DFT results

Formula  Symmetry  System  Theory  Remark  Result
TiZnIn2  P4/mmm  Mn_Ti, 25% Mn substitution  r2SCAN meta-GGA  -  density of states within about 0.4 eV of the Fermi level 0.402 states/eV per atom; spin polarisation near the Fermi level 14.22 %; net spin moment of the cell 4.695 μB; largest spin moment on one atom 4.053 μB
La3Pd6Zn2Al  -  slab cut parallel to the (10-10) plane, ~10 Å thick, indexed on the ordered crystal's axes  HSE06 hybrid DFT  -  work function 3.40 eV
SrSe2  C2/c  -  r2SCAN meta-GGA  -  lattice constant a 9.640 Å; lattice constant b 4.755 Å; lattice constant c 8.844 Å
Cu4Tl3InTe8  C2  -  SevenNet-l3i5 (machine-learned potential)  -  energy of formation -0.16 eV per atom
Ba2AgCu  P21/m  (010) surface, 9.3 Å film  r2SCAN+rVV10  -  work function 2.55 eV
Sr2SbBr  I4_1/amd  (101) slab, film thickness 5.8 Å  DFT-LDA  -  ionization potential 3.01 eV
Co2V2O7 (cobalt pyrovanadate)  C2/m  (010) slab, film thickness 4.2 Å  r2SCAN+rVV10  -  ionization potential 5.66 eV
Hf4TiCrC4  C2/m  neutral V_C (next to 1 Cr, 3 Hf and 2 Ti), 30-atom supercell  HISS  -  density of states within about 0.4 eV of the Fermi level 0.405 states/eV per atom
Ge3Bi2S6  R3m  neutral Bi_i, 33-atom cell, μ_i = μ_i(pure element)  r2SCAN+SOC  doubtful: it includes the strain energy of another functional's geometry  defect formation energy 0.80 eV
Ba9Ge4O  C2/m  neutral Ba vacancy (14-fold site), 28-atom cell, from the pure elements  HSE06 hybrid DFT  doubtful: it includes the strain energy of another functional's geometry  defect formation energy 2.31 eV
La5YBi2Te4  C2  -  r2SCAN meta-GGA  -  mean distance from Y to its 6 nearest neighbours 3.166 Å; mean distance from La to its 6 nearest neighbours 3.267 Å
DyAgTe2  P-421m  (100) surface, 3.5 Å film  DFT-LDA  -  net moment 1.25 μB per atom
Pd2CuSn  P4/mmm  neutral Cu_Sn, 32-atom cell, μ_i = μ_i(pure element)  rMS-RPBEl  doubtful: it includes the strain energy of another functional's geometry  defect formation energy 0.67 eV
CsKZnSn  Amm2  Ba_K, 1 out of 8  HSE06 hybrid DFT  -  calculated widest gap near the Fermi level 0.455 eV; calculated gap between filled and empty levels 0.000 eV
Ti4Nb3  P2_1/m  -  HSE06 hybrid DFT  -  density of states within about 0.4 eV of the Fermi level 1.095 states/eV per atom
Ba4Mg5La  P4/mmm  (110) slab, film thickness 11.8 Å  GGA-PBEsol  -  surface energy 0.52 J/m²